Simulation summary

| Formula | System | Method | Remark | Result |
|---|---|---|---|---|
| a-SiO2 | electrons trapped by the film itself, mean across sites | hybrid DFT (HSE06) | this method missed its lab check; a learned potential made the glass; HSE06 spreads holes too much in silica | ε_vert(-1→0) − E_VBM 4.48 eV; vertical defect level below Ec, charge state -1 to 0 3.01 eV; ε_vert(-2→-1) − E_VBM 4.58 eV; vertical defect level below Ec, charge state -2 to -1 2.92 eV |
| amorphous Sn63Zn26In11 oxide | - | r²SCAN+rVV10 | a learned potential made the glass | constant-volume specific heat (harmonic approximation, 500 K) 0.458 kJ/(kg K); constant-volume specific heat (harmonic approximation, 600 K) 0.472 kJ/(kg K) |
| amorphous Sn31Zn30Si24Ga15 oxide | - | r²SCAN+rVV10 | a learned potential made the glass | density 5.06 g/cc |
| a-Ti-N-Cu-Zr (25 at.% N, 17 at.% Cu and 5 at.% Zr, balance Ti) | - | DFT (r2SCAN) | a learned potential made the glass | density 5.550 g/cc; mean coordination number (MCN) 10.824; average bond length d_avg 2.657 Å; formation energy per atom -0.852 eV/atom |
| amorphous tin aluminum gallium oxide (Sn0.59Al0.25Ga0.16O1.795) | - | r²SCAN+rVV10 | a learned potential made the glass | density 5.81 g/cc |
| a-ZnSnO3 | Cu interstitial (Cu_i), mean across sites | hybrid DFT (HSE06) | this method failed its lab check; a learned potential made the glass | triple donor level (3+/2+) above Ev 0.24 eV; triple donor level (3+/2+) below Ec 2.27 eV; double donor level (2+/1+) above Ev 2.13 eV; double donor level (2+/1+) below Ec 0.37 eV |
| a-Al2O3 | Re replacing Al (Re_Al), mean across sites | hybrid DFT (HSE06) | this method missed its lab check; a learned potential made the glass | ε_vert(+1→0) − E_VBM 4.84 eV; vertical defect level below Ec, charge state +1 to 0 0.63 eV; ε_vert(0→+1) − E_VBM 2.21 eV; vertical defect level below Ec, charge state 0 to +1 3.26 eV; ε_vert(-1→0) − E_VBM 2.80 eV; vertical defect level below Ec, charge state -1 to 0 2.66 eV |
| amorphous tantalum hafnium germanium oxide (Ta0.41Hf0.33Ge0.26O2.205) | - | r²SCAN+rVV10 | a learned potential made the glass; this method failed its lab check; its conductivities tend to be low | Allen-Feldman thermal conductivity at 100 K 0.339 W/m·K; Allen-Feldman thermal conductivity at 150 K 0.453 W/m·K; Allen-Feldman thermal conductivity at 200 K 0.537 W/m·K; Allen-Feldman thermal conductivity at 250 K 0.599 W/m·K; Allen-Feldman thermal conductivity at 400 K 0.708 W/m·K; Allen-Feldman thermal conductivity at 500 K 0.745 W/m·K |
| amorphous Ta2O5 | Br on O's site, mean over sites, Fermi level at the valence band's top, against solid Br2 and O2 molecules | DFT (r2SCAN) | the same calculation in HSE06 failed its lab check; a learned potential made the glass | formation energy E^f[X^q] at q = +1 0.85 eV; formation energy E^f[X^q] at q = 0 4.71 eV; formation energy E^f[X^q] at q = -1 8.29 eV |
| amorphous bismuth aluminum tellurium oxide (Bi0.35Al0.19Te0.46O1.73) | - | r²SCAN with HSE06's shift | a learned potential made the glass | calculated optical band gap Eg from the Tauc plot 3.621 eV; RI at 633 nm 2.155 |
| a-Hf28.9Al5.9O61.9N3.3 | - | r²SCAN+rVV10 | a learned potential made the glass | constant-volume specific heat (harmonic approximation, 500 K) 0.347 kJ/(kg K); constant-volume specific heat (harmonic approximation, 600 K) 0.359 kJ/(kg K) |
| amorphous Ge20S80 | - | r²SCAN+D3 | a learned potential made the glass | formation energy per atom -0.139 eV/atom |